{"compound": "Ti3Ni2Ga4", "space_group": "C2/m", "method": "r²SCAN", "bulk modulus [GPa]": 139}
{"compound": "orthorhombic SrAg10Al2 intermetallic", "space_group": "Fmmm", "method": "r²SCAN", "bulk modulus [GPa]": 85}
{"compound": "CrMn2Ir", "space_group": "P4/mmm", "method": "r²SCAN", "bulk modulus [GPa]": 155}
{"compound": "Zn3MnS4", "space_group": "P-43m", "method": "r²SCAN", "bulk modulus [GPa]": 74}
{"compound": "rhombohedral silver gold sulfide (AgAu3S2)", "space_group": "R-3m", "method": "r2SCAN+rVV10", "bulk modulus [GPa]": 47}
{"compound": "tetragonal palladium indium sulfide (Pd8In2S)", "space_group": "P4/mmm", "method": "r²SCAN", "bulk modulus [GPa]": 158}
{"compound": "monoclinic C14H16CdN2O6", "space_group": "P21/c", "method": "r2SCAN+rVV10", "bulk modulus [GPa]": 19}
{"compound": "tetragonal strontium iridium aluminum silicide (Sr2Ir4AlSi3)", "space_group": "P-4m2", "method": "r²SCAN", "bulk modulus [GPa]": 146}
{"compound": "orthorhombic iridium copper boride (Ir4Cu2B3)", "space_group": "Amm2", "method": "r²SCAN", "bulk modulus [GPa]": 267}
{"compound": "rhombohedral lithium osmium hydride (Li4OsH6)", "space_group": "R-3c", "method": "r²SCAN", "bulk modulus [GPa]": 19}
{"compound": "Y2MgZr", "space_group": "P4/mmm", "method": "r²SCAN", "bulk modulus [GPa]": 47}
{"compound": "monoclinic CaIrZnAl intermetallic", "space_group": "C2/m", "method": "r²SCAN", "bulk modulus [GPa]": 57}